Relaxed structures from a DFT study of these cases:
- tetrakis(dimethylamido)hafnium adsorbed on a full inhibitor layer of butanethiol (bound by BuSH → C4H9S* + ½ H2; 6.5 per nm²) on bare NiAl(110)
- the reaction Hf(NMe2)4 → Hf(NMe2)3* + NMe2* (Hf(NMe2)4 = tetrakis(dimethylamido)hafnium) at a full inhibitor layer of butanethiol (bound by BuSH → C4H9S* + ½ H2; 6.5 per nm²) on bare NiAl(110)
- the reaction [C4H9S]* + Hf(NMe2)4 → NMe2* + [C4H9S]Hf(NMe2)3 (Hf(NMe2)4 = tetrakis(dimethylamido)hafnium) at a full inhibitor layer of butanethiol (bound by BuSH → C4H9S* + ½ H2; 6.5 per nm²) on bare NiAl(110)
- the reaction Hf(NMe2)4 → C8H23HfN4* + H* (by C-H scission; Hf(NMe2)4 = tetrakis(dimethylamido)hafnium) at a full inhibitor layer of butanethiol (bound by BuSH → C4H9S* + ½ H2; 6.5 per nm²) on bare NiAl(110)
- tetrakis(dimethylamido)hafnium adsorbed on a full inhibitor layer of butanethiol (bound by BuSH → C4H9S* + ½ H2; 6.5 per nm²), less one molecule per cell, on bare NiAl(110)
- the reaction Hf(NMe2)4 → Hf(NMe2)3* + NMe2* (Hf(NMe2)4 = tetrakis(dimethylamido)hafnium) at a full inhibitor layer of butanethiol (bound by BuSH → C4H9S* + ½ H2; 6.5 per nm²), less one molecule per cell, on bare NiAl(110)
- the reaction [C4H9S]* + Hf(NMe2)4 → NMe2* + [C4H9S]Hf(NMe2)3 (Hf(NMe2)4 = tetrakis(dimethylamido)hafnium) at a full inhibitor layer of butanethiol (bound by BuSH → C4H9S* + ½ H2; 6.5 per nm²), less one molecule per cell, on bare NiAl(110)
- the reaction Hf(NMe2)4 → C8H23HfN4* + H* (by C-H scission; Hf(NMe2)4 = tetrakis(dimethylamido)hafnium) at a full inhibitor layer of butanethiol (bound by BuSH → C4H9S* + ½ H2; 6.5 per nm²), less one molecule per cell, on bare NiAl(110)

They can include metastable forms and reference structures, such as a clean host or a free molecule. Learned potentials proposed many of the starting structures, and made any amorphous part.

A slab (Al32C24H54Ni32S6), relaxed in r2SCAN+rVV10 with the first 32 atoms held:
148
Lattice="11.4299 0 0 -5.7149 8.0822 0 0 0 27.5" pbc="T T F"
Al 1.429 0 6
Al 4.286 0 6
Al 7.144 0 6
Al 10.001 0 6
Ni 0 2.021 6
Ni 2.857 2.021 6
Ni 5.715 2.021 6
Ni 8.572 2.021 6
Al -1.429 4.041 6
Al 1.429 4.041 6
Al 4.286 4.041 6
Al 7.144 4.041 6
Ni -2.857 6.062 6
Ni 0 6.062 6
Ni 2.857 6.062 6
Ni 5.715 6.062 6
Ni 0 0 8.021
Ni 2.857 0 8.021
Ni 5.715 0 8.021
Ni 8.572 0 8.021
Al -1.429 2.021 8.021
Al 1.429 2.021 8.021
Al 4.286 2.021 8.021
Al 7.144 2.021 8.021
Ni -2.857 4.041 8.021
Ni 0 4.041 8.021
Ni 2.858 4.041 8.021
Ni 5.715 4.041 8.021
Al -4.286 6.062 8.021
Al -1.429 6.062 8.021
Al 1.429 6.062 8.021
Al 4.286 6.062 8.021
Al 1.428 0.004 10.011
Ni 2.881 2.057 10.03
Al -1.457 4.032 9.969
Al 1.449 4.046 10.042
Al 7.159 4.056 9.99
Ni -0.006 6.042 10.033
Al -1.426 8.079 9.971
Al 1.423 8.08 10.01
Al 9.995 0.006 10.057
Ni 0.007 2.022 10.084
Ni 5.709 2.03 10.059
Ni 8.544 1.963 10.057
Al 4.282 4.067 10.069
Ni -2.845 6.092 10.081
Ni 2.842 6.08 10.102
Ni 5.733 6.079 10.09
Ni 2.917 0.115 11.868
Ni -0.146 4.004 11.889
Ni 8.591 3.988 11.88
Ni -0.066 8.058 11.872
Ni 5.882 4.1 11.96
Ni -5.659 8.071 11.983
Al 4.314 2.026 12.091
Al 7.138 2.028 12.147
Al 9.962 1.983 12.124
Al 1.465 2.06 12.077
Al 1.344 6.014 12.077
Al 4.334 6.088 12.06
Ni 2.741 7.937 12.055
Al -4.216 6.096 12.175
Al -1.467 6.068 12.178
S 4.457 3.849 13.595
S 1.261 4.133 13.567
S -0.07 1.058 13.919
S 7.92 0.817 14.018
S -2.861 6.348 14.154
H 5.659 0.264 14.729
H -2.413 4.076 14.855
H 7.305 4.453 14.941
H 1.031 6.962 14.859
H 4.396 7.342 14.873
H 5.979 2.709 15.096
H -0.313 5.102 15.087
C 0.94 8.032 15.056
C 4.972 3.116 15.207
H -0.272 3.33 15.193
C 0.344 4.231 15.154
C -3.131 4.831 15.182
H 6.139 7.223 15.233
C 5.275 7.894 15.219
H 4.276 2.279 15.343
H 2.006 3.496 16.301
C 1.287 4.322 16.338
H 3.974 4.686 16.303
H 1.863 5.253 16.266
C 4.872 4.071 16.384
H 5.723 4.757 16.402
C 6.921 0.275 16.517
H 9.914 1.181 16.454
C 10.746 0.475 16.559
H 7.117 1.349 16.616
C -2.976 5.168 16.656
H -2.053 5.739 16.802
H 2.129 7.863 16.835
H 0.197 1.052 16.865
H -3.783 5.841 16.974
H 4.857 0.383 17.132
H -2.168 3.246 17.172
H -0.134 6.892 17.343
H 3.912 6.86 17.263
H 7.534 3.374 17.392
C 0.064 7.962 17.447
H 3.872 2.623 17.529
C 8.474 3.918 17.53
H -0.38 4.894 17.551
C 4.694 7.533 17.638
H 5.642 2.526 17.656
C 4.833 3.254 17.674
C 0.525 4.293 17.66
H 5.569 6.898 17.816
H 0.193 3.272 17.873
H 1.799 5.78 18.587
H 9.07 0.718 18.768
C 1.344 4.816 18.827
C 9.958 0.103 18.937
C 6.078 0.204 18.906
H 4.308 4.99 18.89
H 6.414 1.238 19.028
C 4.891 4.073 18.956
C -2.745 4.219 19.007
Ni 3.45 2.397 19.122
H 2.15 4.107 19.072
H 5.925 4.325 19.196
H -1.776 4.692 19.183
H 10.743 0.747 19.341
H -4.239 7.234 19.251
H 1.153 7.65 19.307
H 7.926 4.907 19.382
H 5.191 0.078 19.53
H 8.649 3.309 19.61
H 0.741 4.933 19.73
H 3.992 7.442 19.698
H -2.577 7.403 19.798
S 1.875 1.397 19.941
H 4.551 3.529 19.901
C -3.608 7.663 20.035
H -3.942 6.011 21.348
C -4.026 7.105 21.39
H -5.083 7.335 21.556
H -1.293 8.023 21.628
H -1.484 6.351 22.17
C -1.707 7.393 22.417
C -3.205 7.622 22.57
H 2.318 0.61 22.692
H -1.176 7.636 23.339
H -3.564 7.131 23.479

A slab (Al32C32H78HfN4Ni32S6, net moment 1 μB), relaxed in r2SCAN+rVV10 with the first 32 atoms held:
185
Lattice="11.4299 0 0 -5.7149 8.0822 0 0 0 35" pbc="T T F"
Al 1.429 0 6
Al 4.286 0 6
Al 7.144 0 6
Al 10.001 0 6
Ni 0 2.021 6
Ni 2.857 2.021 6
Ni 5.715 2.021 6
Ni 8.572 2.021 6
Al -1.429 4.041 6
Al 1.429 4.041 6
Al 4.286 4.041 6
Al 7.144 4.041 6
Ni -2.857 6.062 6
Ni 0 6.062 6
Ni 2.857 6.062 6
Ni 5.715 6.062 6
Ni 0 0 8.021
Ni 2.857 0 8.021
Ni 5.715 0 8.021
Ni 8.572 0 8.021
Al -1.429 2.021 8.021
Al 1.429 2.021 8.021
Al 4.286 2.021 8.021
Al 7.144 2.021 8.021
Ni -2.857 4.041 8.021
Ni 0 4.041 8.021
Ni 2.858 4.041 8.021
Ni 5.715 4.041 8.021
Al -4.286 6.062 8.021
Al -1.429 6.062 8.021
Al 1.429 6.062 8.021
Al 4.286 6.062 8.021
Al 1.425 0.003 10.013
Ni 2.881 2.055 10.021
Al -1.451 4.035 9.977
Al 1.453 4.049 10.048
Al 7.162 4.058 9.985
Ni -0.003 6.043 10.036
Al -1.426 8.078 9.967
Al 1.425 8.081 10.013
Al 9.993 0.007 10.058
Ni 0.005 2.025 10.083
Ni 5.711 2.03 10.055
Ni 8.545 1.966 10.057
Al 4.284 4.068 10.061
Ni -2.845 6.093 10.081
Ni 2.844 6.08 10.11
Ni 5.725 6.081 10.095
Ni 2.917 0.114 11.866
Ni -0.127 4.003 11.903
Ni 8.589 3.994 11.881
Ni 5.894 4.09 11.949
Ni -0.073 8.058 11.869
Ni -5.671 8.065 11.985
Al 4.31 2.023 12.073
Al 7.138 2.03 12.148
Al 9.962 1.993 12.117
Al 1.466 2.059 12.065
Al 1.34 6.024 12.089
Al 4.326 6.081 12.077
Ni 2.742 7.947 12.06
Al -4.221 6.099 12.172
Al -1.473 6.068 12.18
S 4.39 3.892 13.512
S 1.221 4.184 13.637
S -0.066 1.071 13.906
S 7.915 0.836 14.027
S -2.89 6.344 14.169
H 5.628 0.282 14.643
H 1.003 6.992 14.849
H -2.507 4.062 14.878
H 7.218 4.47 14.915
H 4.397 7.384 14.92
C 0.896 8.065 15.02
H 5.747 2.73 15.132
H -0.416 5.162 15.104
C 4.768 3.214 15.189
H -0.397 3.387 15.178
C 0.23 4.282 15.18
C -3.219 4.831 15.185
C 5.271 7.956 15.246
H 4.006 2.439 15.329
H 6.138 7.292 15.306
H 3.832 4.88 16.172
H 1.87 3.527 16.341
C 4.702 4.233 16.309
H 5.579 4.887 16.277
H 9.893 1.318 16.364
C 1.126 4.329 16.404
H 1.685 5.274 16.411
C 6.801 0.325 16.486
C 10.723 0.622 16.536
H 6.898 1.409 16.603
C -3.102 5.152 16.666
H 0.171 1.226 16.795
H -2.166 5.69 16.85
H 2.036 7.983 16.832
H -3.902 5.844 16.962
H 4.725 0.291 17.068
H 9.031 3.188 17.16
H -0.184 6.823 17.171
H 7.308 3.397 17.351
H 3.899 7.062 17.369
C -0.049 7.892 17.362
C 8.27 3.889 17.519
H 5.39 2.751 17.712
H 3.666 2.986 17.728
C 4.618 3.526 17.66
C 0.337 4.197 17.703
H -0.523 4.868 17.667
C 4.658 7.781 17.697
H -0.076 3.186 17.779
H 5.534 7.183 17.971
H 8.979 1.059 18.641
C 5.936 0.039 18.842
C 4.77 4.465 18.843
H 5.73 4.985 18.802
C 9.863 0.473 18.905
C 1.169 4.513 18.934
H 3.986 5.224 18.854
H 1.559 5.534 18.882
H 2.016 3.831 19.018
C 8.461 4.136 19.008
H 6.004 1.106 19.078
H 1.165 7.663 19.149
H -1.973 4.531 19.227
H -3.641 7.405 19.196
H -0.806 1.167 19.275
H 7.734 4.856 19.386
H -0.573 7.698 19.466
H 8.334 3.214 19.582
H 3.871 7.889 19.728
H 4.723 3.912 19.789
H 0.584 4.419 19.853
C -3.496 7.611 20.259
S 2.388 1.373 20.353
H -2.548 7.162 20.554
H 6.685 5.992 20.824
H 5.85 7.53 20.754
Ni 4.301 1.775 21.114
H -1.138 2.897 21.127
H 2.754 5.161 21.052
C -4.649 7.056 21.075
H 7.735 1.121 21.591
H 4.274 5.832 21.649
H 6.345 0.034 21.776
H -0.277 1.5 21.782
N 5.873 2.08 21.875
H 7.395 3.532 21.869
H -0.566 5.139 21.885
C 3.251 5.555 21.946
C -0.642 2.498 22.026
C 6.777 0.977 22.117
H 5.747 4.149 22.145
H 2.728 6.482 22.23
C 6.426 3.322 22.35
N 0.435 3.364 22.464
Hf 2.386 2.786 22.638
C -4.491 7.184 22.585
H -1.417 2.398 22.803
C -0.084 4.683 22.767
H -3.091 5.535 22.759
H -2.329 7.13 22.808
H 1.193 0.156 22.877
N 3.23 4.582 23.018
H 0.712 5.348 23.105
C -3.21 6.561 23.119
H 6.071 6.719 23.06
H 7.014 0.876 23.19
H 6.616 3.296 23.438
H -0.851 4.64 23.555
H 4.862 5.329 24.143
H 4.571 1.758 24.175
C 3.792 5.096 24.245
H -3.209 6.534 24.21
N 2.481 1.827 24.405
H 3.288 6.024 24.556
C 3.8 1.479 24.903
H 0.458 1.76 24.928
H 3.683 4.367 25.049
H 3.895 0.399 25.081
C 1.429 1.46 25.325
H 1.408 0.374 25.5
H 4.019 1.993 25.851
H 1.564 1.944 26.303

A slab (Al32C24H54Ni32S6), relaxed in r2SCAN+rVV10 with the first 32 atoms held:
148
Lattice="11.4299 0 0 -5.7149 8.0822 0 0 0 27.5" pbc="T T F"
Al 1.429 0 6
Al 4.286 0 6
Al 7.144 0 6
Al 10.001 0 6
Ni 0 2.021 6
Ni 2.857 2.021 6
Ni 5.715 2.021 6
Ni 8.572 2.021 6
Al -1.429 4.041 6
Al 1.429 4.041 6
Al 4.286 4.041 6
Al 7.144 4.041 6
Ni -2.857 6.062 6
Ni 0 6.062 6
Ni 2.857 6.062 6
Ni 5.715 6.062 6
Ni 0 0 8.021
Ni 2.857 0 8.021
Ni 5.715 0 8.021
Ni 8.572 0 8.021
Al -1.429 2.021 8.021
Al 1.429 2.021 8.021
Al 4.286 2.021 8.021
Al 7.144 2.021 8.021
Ni -2.857 4.041 8.021
Ni 0 4.041 8.021
Ni 2.858 4.041 8.021
Ni 5.715 4.041 8.021
Al -4.286 6.062 8.021
Al -1.429 6.062 8.021
Al 1.429 6.062 8.021
Al 4.286 6.062 8.021
Al 4.272 0.005 10.022
Al 7.151 0.038 9.951
Al 9.993 0.035 10.032
Ni 5.708 2.016 9.978
Ni 8.558 2.041 10.014
Al 1.422 4.038 10.005
Al -1.416 4.075 9.996
Ni 2.882 6.047 10.004
Ni 0.008 6.08 10.029
Al 1.431 0.065 10.054
Ni -0.08 2.045 10.111
Ni 2.956 2.063 10.101
Al 7.116 4.023 10.093
Al 4.343 4.077 10.066
Ni -2.902 6.09 10.077
Ni 5.717 6.122 10.088
Ni 5.826 0.033 11.832
Ni 8.433 0.043 11.863
Ni 2.827 4.014 11.926
Ni -2.721 4.122 11.921
Ni 2.903 0.018 12.029
Al 1.417 2.052 11.991
Ni 0.004 4.055 11.982
Al 1.451 6.095 12.03
Ni 5.667 8.067 12.04
Ni 7.082 2.186 12.074
Al -4.289 6.129 12.092
Al -1.421 6.137 12.092
Al 4.201 6.162 12.089
Al 9.853 2.047 12.172
Al 4.502 2.103 12.15
S 7.036 4.055 13.267
S 3.961 4.5 13.763
S 3.364 1.065 13.937
S -0.106 5.286 13.89
S -0.533 0.974 14.005
H 5.488 0.03 14.428
H 8.726 0.004 14.371
H 4.324 7.04 14.928
C 3.946 8.063 14.945
C 4.612 0.285 15.031
H -1.518 3.727 15.023
C 7.213 4.228 15.087
H -2.873 5.899 15.131
H 6.868 6.352 15.062
H 0.175 3.324 15.233
H 2.335 5.655 15.169
H 2.271 3.888 15.312
C -0.542 4.147 15.273
C 2.938 4.752 15.28
H 7.947 3.491 15.421
H -1.533 7.445 15.418
H 6.236 3.945 15.48
C -3.863 5.638 15.521
H 5.417 2.138 15.651
C 4.969 1.261 16.128
C 9.445 0.456 16.367
H 9.038 1.473 16.366
H 4.499 5.691 16.401
H 4.504 3.945 16.507
C 3.848 4.82 16.499
H 6.726 0.139 16.616
H 4.058 1.605 16.629
C -0.528 4.856 16.611
H -1.214 5.704 16.591
H 0.466 5.276 16.795
H 2.95 7.898 16.799
H -3.766 7.964 16.872
H -0.022 1.115 16.952
C -3.911 5.801 17.041
C 5.945 0.69 17.148
H 5.426 7.483 17.126
C 10.666 0.375 17.268
H 7.125 2.494 17.376
H 6.487 5.647 17.376
H 1.93 3.084 17.455
H -3.332 5.005 17.518
C -3.401 7.16 17.515
H -2.312 7.204 17.503
H -1.889 3.478 17.551
H -0.206 3.09 17.792
C -0.909 3.924 17.757
C 3.113 4.872 17.84
H 2.321 5.63 17.803
H -0.282 8.047 17.792
C 6.571 1.787 17.997
C 2.542 3.52 18.249
H 5.8 2.362 18.522
H 3.351 2.812 18.453
H -3.713 7.371 18.541
H 3.818 5.209 18.61
C 10.315 0.552 18.738
H 7.263 1.387 18.741
H 9.813 1.506 18.917
H 1.927 3.59 19.148
C -0.932 4.636 19.102
H -1.657 5.453 19.113
H 3.918 7.842 19.063
H 0.046 5.071 19.323
H -0.231 0.514 19.379
H 1.027 7.373 19.726
H -1.185 3.952 19.916
S 4.758 0.017 20.839
C 0.791 7.521 20.783
H 7.566 1.314 20.94
Al 4.787 2.227 21.226
H 2.817 7.971 21.225
H 0.788 6.537 21.258
C 7.551 0.333 21.434
C 7.416 0.521 22.937
H 8.47 2.412 23.044
H 6.434 0.944 23.178
H 9.502 1.002 23.287
H 1.728 7.622 23.423
C 8.513 1.418 23.496
H 8.421 1.539 24.576

A slab (Al32C32H78HfN4Ni32S6), relaxed in r2SCAN+rVV10 with the first 32 atoms held:
185
Lattice="11.4299 0 0 -5.7149 8.0822 0 0 0 35" pbc="T T F"
Al 1.429 0 6
Al 4.286 0 6
Al 7.144 0 6
Al 10.001 0 6
Ni 0 2.021 6
Ni 2.857 2.021 6
Ni 5.715 2.021 6
Ni 8.572 2.021 6
Al -1.429 4.041 6
Al 1.429 4.041 6
Al 4.286 4.041 6
Al 7.144 4.041 6
Ni -2.857 6.062 6
Ni 0 6.062 6
Ni 2.857 6.062 6
Ni 5.715 6.062 6
Ni 0 0 8.021
Ni 2.857 0 8.021
Ni 5.715 0 8.021
Ni 8.572 0 8.021
Al -1.429 2.021 8.021
Al 1.429 2.021 8.021
Al 4.286 2.021 8.021
Al 7.144 2.021 8.021
Ni -2.857 4.041 8.021
Ni 0 4.041 8.021
Ni 2.858 4.041 8.021
Ni 5.715 4.041 8.021
Al -4.286 6.062 8.021
Al -1.429 6.062 8.021
Al 1.429 6.062 8.021
Al 4.286 6.062 8.021
Al 4.276 0.008 10.016
Al 7.148 0.04 9.958
Al 9.99 0.033 10.027
Al 1.433 0.066 10.048
Ni 5.71 2.019 9.974
Ni 8.564 2.039 10.011
Al 1.41 4.041 10.006
Al -1.413 4.074 10.006
Ni 2.879 6.049 9.995
Ni 0.003 6.083 10.031
Ni -0.078 2.04 10.124
Ni 2.947 2.063 10.104
Al 7.123 4.025 10.095
Al 4.343 4.082 10.054
Ni -2.896 6.091 10.081
Ni 5.718 6.126 10.092
Ni 5.814 0.046 11.842
Ni 8.437 0.054 11.868
Ni 2.828 4.031 11.898
Ni -2.713 4.123 11.937
Ni 2.912 0.019 12.01
Al 1.417 2.062 12.015
Ni 0.007 4.071 12.005
Al 1.452 6.106 12.021
Ni 5.672 8.054 12.02
Al 4.51 2.131 12.126
Ni 7.093 2.195 12.057
Al -4.286 6.122 12.093
Al -1.419 6.142 12.102
Al 4.183 6.182 12.094
Al 9.846 2.037 12.185
S 7.034 4.045 13.275
S 3.964 4.49 13.733
S 3.273 1.157 13.877
S -0.132 5.342 13.929
S -0.419 0.963 13.974
H 6.176 0.416 14.277
H 3.353 7.853 14.797
H -1.683 3.847 14.964
H 6.856 6.301 15.02
H 5.759 1.904 15.094
H 2.101 3.847 15.063
C 7.141 4.179 15.11
C 4.259 0.393 15.228
C 5.706 0.815 15.188
H -0.031 3.313 15.202
C 2.88 4.594 15.22
H 4.867 7.039 15.218
H -1.557 7.393 15.157
C 4.365 8.009 15.186
C -0.687 4.184 15.252
H 2.417 5.583 15.264
H -2.916 5.823 15.269
H 7.849 3.427 15.467
H 6.144 3.906 15.457
C -3.942 5.584 15.562
H 3.765 0.739 16.136
H 7.534 0.71 16.251
H 4.286 3.373 16.278
C 6.508 0.371 16.403
C 3.724 4.3 16.449
H 0.83 7.358 16.434
C 10.095 0.614 16.541
H 9.454 1.501 16.497
C -0.645 4.841 16.616
H 4.462 5.098 16.554
H -1.243 5.757 16.62
H -0.325 0.988 16.74
H 0.383 5.152 16.83
H -4.16 7.947 16.819
H 1.609 2.616 16.932
C 7.288 5.793 17.064
H 6.239 5.598 17.308
H -2.15 3.591 17.524
C -3.758 7.199 17.509
H -2.673 7.322 17.526
H 2.983 7.342 17.483
H -3.568 5.052 17.628
C 5.998 0.917 17.732
H 5.882 2.006 17.697
H -0.518 3.016 17.749
C -1.126 3.921 17.732
C 2.933 4.142 17.747
C 3.95 7.804 17.702
C 2.219 2.798 17.821
H 4.665 6.98 17.805
H 2.951 1.988 17.889
H 2.221 4.969 17.855
H 5.029 0.494 18.013
H 6.692 0.697 18.546
H -4.123 7.43 18.512
H 3.624 4.222 18.595
H 1.578 2.727 18.701
H 8.89 1.333 18.936
C 9.587 0.493 19.013
C -1.057 4.613 19.081
H -1.663 5.524 19.097
H 10.565 0.904 19.284
H -0.026 4.905 19.297
H 3.538 7.938 19.837
H -1.4 3.97 19.896
H 5.907 6.697 20.082
H 0.461 7.284 20.181
H 7.212 5.528 20.318
H 0.631 2.153 20.66
H 1.616 4.312 20.719
H 5.561 5.077 20.756
C 6.277 5.912 20.756
H 1.573 0.717 21.084
Al 4.362 2.137 21.104
H 8.966 2.595 21.242
C 0.115 7.086 21.197
S -1.63 7.691 21.229
N 2.593 2.537 21.339
H 0.081 6.004 21.325
C 1.383 1.755 21.363
H 3.226 4.536 21.428
C 2.305 3.946 21.499
H 7.349 3.202 21.663
H 2.069 7.484 21.936
C 8.358 3.036 22.046
H 6.667 0.745 22.114
N 6.507 6.433 22.096
H 4.949 7.853 22.067
C 1.037 7.741 22.214
H -0.463 3.693 22.292
H 0.899 1.754 22.355
H 1.844 4.174 22.474
N -2.487 4.26 22.544
Hf -3.029 6.182 22.684
C 5.324 7.019 22.679
H 8.297 2.286 22.846
H 4.513 6.281 22.763
C -1.152 4.042 23.071
H -0.733 4.969 23.487
C 0.796 7.334 23.661
H 5.541 7.399 23.679
H 1.028 6.269 23.779
H 2.359 0.618 23.875
H -1.153 3.296 23.88
H -0.268 7.452 23.9
H 2.696 8.079 24.4
C 7.346 0.068 24.639
H 7.067 1.123 24.598
N -2.832 6.783 24.595
C 2.656 0.121 24.807
H 3.567 0.627 25.158
H 1.863 0.299 25.547
H -2.238 5.046 25.599
H 1.495 7.808 25.666
C -2.39 6.109 25.793
H -1.444 6.531 26.166
H -3.129 6.202 26.6

A slab (Al32C22H51NNi32S5), relaxed in r2SCAN+rVV10 with the first 32 atoms held:
143
Lattice="11.4299 0 0 -5.7149 8.0822 0 0 0 35" pbc="T T F"
Al 1.429 0 6
Al 4.286 0 6
Al 7.144 0 6
Al 10.001 0 6
Ni 0 2.021 6
Ni 2.857 2.021 6
Ni 5.715 2.021 6
Ni 8.572 2.021 6
Al -1.429 4.041 6
Al 1.429 4.041 6
Al 4.286 4.041 6
Al 7.144 4.041 6
Ni -2.857 6.062 6
Ni 0 6.062 6
Ni 2.857 6.062 6
Ni 5.715 6.062 6
Ni 0 0 8.021
Ni 2.857 0 8.021
Ni 5.715 0 8.021
Ni 8.572 0 8.021
Al -1.429 2.021 8.021
Al 1.429 2.021 8.021
Al 4.286 2.021 8.021
Al 7.144 2.021 8.021
Ni -2.857 4.041 8.021
Ni 0 4.041 8.021
Ni 2.858 4.041 8.021
Ni 5.715 4.041 8.021
Al -4.286 6.062 8.021
Al -1.429 6.062 8.021
Al 1.429 6.062 8.021
Al 4.286 6.062 8.021
Al 4.276 0.004 10.018
Al 7.149 0.037 9.957
Al 9.987 0.032 10.032
Ni 5.709 2.017 9.976
Ni 8.558 2.038 10.007
Al 1.416 4.035 10.008
Al -1.414 4.072 9.998
Ni 2.88 6.045 9.999
Ni 0.007 6.078 10.031
Al 1.434 0.067 10.051
Ni -0.081 2.039 10.126
Ni 2.959 2.062 10.106
Al 7.119 4.025 10.091
Al 4.347 4.081 10.056
Ni -2.899 6.088 10.077
Ni 5.717 6.128 10.093
Ni 5.816 0.034 11.84
Ni 8.428 0.046 11.876
Ni 2.842 4.023 11.905
Ni -2.719 4.122 11.923
Ni 2.914 0.029 12.022
Al 1.424 2.057 12.009
Ni 0 4.051 11.995
Al 1.449 6.099 12.027
Ni 5.671 8.063 12.025
Al 4.517 2.114 12.145
Ni 7.093 2.179 12.063
Al -4.285 6.134 12.092
Al -1.423 6.142 12.088
Al 4.184 6.184 12.102
Al 9.83 2.032 12.179
S 7.02 4.044 13.245
S 3.981 4.489 13.743
S 3.313 1.129 13.917
S -0.157 5.266 13.901
S -0.413 1.02 13.967
H 6.143 1.244 14.562
H -1.115 7.366 14.801
H 3.345 7.953 14.808
H 2.152 3.756 15.043
H -1.656 3.804 15.066
C 7.139 4.147 15.071
H 2.274 5.522 15.126
H 6.718 6.247 15.085
C 10.07 0.028 15.201
C 4.345 0.274 15.177
C 2.841 4.591 15.182
C -0.68 4.216 15.325
H -3.016 5.875 15.271
H 4.849 7.137 15.263
H 0.022 3.38 15.354
H 7.881 3.419 15.41
H 6.159 3.817 15.413
C 5.589 1.072 15.495
C 7.413 5.551 15.573
H 5.296 2.054 15.877
H 3.69 0.168 16.043
H 1.098 7.501 16.102
H 4.414 3.731 16.364
C 6.51 0.395 16.5
C 10.077 0.748 16.539
H 9.418 1.621 16.479
C 3.622 4.475 16.481
H 7.422 0.994 16.572
C -0.682 4.993 16.629
H -1.436 5.783 16.6
H -0.351 1.15 16.73
H 1.93 2.286 16.706
H 4.118 5.426 16.681
H 0.28 5.503 16.746
C 7.23 5.632 17.088
H -4.467 7.787 17.107
H 6.206 5.324 17.326
H 3.027 7.418 17.486
C 2.428 2.565 17.639
H 7.873 4.896 17.58
H -2.876 7.265 17.646
H 3.34 1.965 17.712
H -1.885 3.574 17.717
C 2.77 4.05 17.678
H 1.859 4.654 17.727
C -3.939 7.014 17.67
C 3.956 7.949 17.717
C -0.926 4.091 17.835
C 5.91 0.243 17.888
H -0.166 3.305 17.853
H 4.719 7.177 17.863
H -0.69 7.686 17.892
H 5.605 1.223 18.275
H 1.777 2.271 18.466
H 3.327 4.265 18.597
H 0.91 7.897 18.596
H -4.262 7.07 18.713
H 8.718 1.418 18.899
C 9.507 0.667 19.002
C -0.916 4.852 19.153
H -1.699 5.614 19.177
H 10.431 1.195 19.253
H 0.042 5.358 19.305
H 9.248 0.025 19.847
H -1.081 4.182 20
H 3.213 0.78 20.178
Al 5.813 3.286 20.253
H 4.923 0.507 20.543
H 2.265 3.099 20.634
C 4.035 1.068 20.849
N 4.289 2.493 20.803
H 3.378 4.341 21.222
C 3.154 3.269 21.258
H 3.765 0.739 21.862
H 2.883 3.022 22.294
